According to DFT (r2SCAN), Fe₃Al₂Si₄(010) (space group Cmcm) (Si termination above 2 Al) has a surface formation energy of 1.95 J/m^2.

At the DFT (r2SCAN) level, NiPd₃(102) (space group P4/mmm) (Pd termination above NiPd) shows a surface formation energy of 1.57 J/m^2.

At the DFT (r2SCAN) level, the (100) surface of MgCu2-type SrAl2 (space group Fd-3m) (ending in half a plane of Al over Sr) shows a surface formation energy of 0.84 J/m^2.

According to r2SCAN+U, Ba₂NiF₆(101) (space group I4/mmm) (half a plane of F termination above Ba) has a surface formation energy of 0.64 J/m^2.

At the DFT (r2SCAN) level, Mg(110) (space group I4/mmm) (Mg termination above Mg) shows a surface formation energy of 0.62 J/m^2. Experimentally, Mg (P63/mmc) has a mean surface energy of 0.79 J/m².

According to DFT (r2SCAN), the (101) surface of Ag3Sn (space group I4/mmm) (ending in half a plane of Ag over Ag and Sn) has a surface formation energy of 0.79 J/m^2.

According to r2SCAN+rVV10, CsMgBr₃(112̄0) (space group P6₃/mmc) (Br termination above CsMgBr) has a surface formation energy of 0.25 J/m^2.

At the DFT (r2SCAN) level, Lu₃Cu₄Si₄(121) (space group Immm) (Cu termination above Si) shows a surface formation energy of 1.51 J/m^2.

At the DFT (r2SCAN) level, the (010) surface of MgZnS2 (space group Pna21) (ending in MgZnS2 over MgZnS2, pattern: 2 of 2 that end so) shows a surface formation energy of 0.57 J/m^2.

At the r2SCAN+rVV10 level, the (112) surface of BaCuAgSb2 (space group P4/nmm) (ending in Cu over Sb) shows a surface formation energy of 0.74 J/m^2.

At the DFT (r2SCAN) level, Ba₃Ti₂S₇(001) (space group I4/mmm) (S termination above Ba) shows a surface formation energy of 0.32 J/m^2.

At the DFT (r2SCAN) level, BaNi₂Ge₂(101) (space group I4/mmm) (half a plane of Ba termination above Ni) shows a surface formation energy of 0.98 J/m^2.

At the DFT (r2SCAN) level, the (110) surface of Y3Cu3Sb4 (space group I-43d) (ending in half a plane of Sb over YCu) shows a surface formation energy of 1.11 J/m^2.

At the r2SCAN+rVV10 level, C₁₄H₁₆Ag₂F₆N₆O₈S₂(100) (space group C2/m) (2 H termination above 2 C and ON₂) shows a surface formation energy of 0.20 J/m^2.

According to r2SCAN+U, Mn₃SiO₄F₂(010) (space group Pnma) (Mn termination above F) has a surface formation energy of 0.91 J/m^2.

At the DFT (r2SCAN) level, Ca₂V₂O₇(110) (space group C2/m) (2 O termination above Ca) shows a surface formation energy of 0.63 J/m^2.